DFT results

DFT (r2SCAN) predicts that the (01$\bar{1}$2) face of BaClF$_{15}$Pd$_{7}$ [R3] (remark: may be polar) has a γ$_{surf}$ of 0.65 J/m^2.
DFT (r2SCAN) gives the (310) surface of YZr3ON3 [Pm-3m] a γ$_{surf}$ of 1.73 J/m^2.
DFT (r2SCAN) predicts that the (111) face of aluminum oxide [C2/c] has a γ$_{surf}$ of 1.59 J/m^2. Experimentally, Al2O3 (phase not stated) has a mean surface energy of 0.905 J/m² (face).
DFT (r2SCAN) predicts that the (111) face of Ba$_{8}$BiO$_{24}$W$_{3}$Zn$_{4}$ [Pm$\bar{3}$m] has a γ$_{surf}$ of 1.21 J/m^2.
DFT (r2SCAN) predicts that the (11$\bar{1}$) face of As$_{24}$BeMg$_{11}$Si$_{11}$Sn [P1] (remark: may be polar) has a γ$_{surf}$ of 0.82 J/m^2.
DFT (r2SCAN) gives the (111) surface of ZnTa2N4 [Fd-3m] a γ$_{surf}$ of 1.74 J/m^2.
DFT (r2SCAN) predicts that the (130) surface of Y5Ni10Al2 [Imm2] (no spin) has a γ$_{surf}$ of 1.55 J/m^2.
DFT (r2SCAN) predicts that the (20-21) surface of Re3B4 [P63/mmc] has a γ$_{surf}$ of 3.14 J/m^2.